Simulation summary

Compound, Space group, Case, Theory, Remark, Highest Γ-point phonon frequency [1/cm]
CuTa₄W₅, "P4/mmm, no. 123", -, EAM (force field), without LO-TO splitting, 195
Sr2CaIrS6, P21/c, -, PBEsol, without LO-TO splitting, 430
AlGa, R-3m, -1% biaxial strain in the (0001) plane, PBEsol, "doubtful: the k-mesh, or the interpolation on it, may be too coarse; without LO-TO splitting", 262
YScCu₂O₂Se₂, "P4mm, no. 99", -, MACE-MPA-0 (machine-learned potential), without LO-TO splitting, 485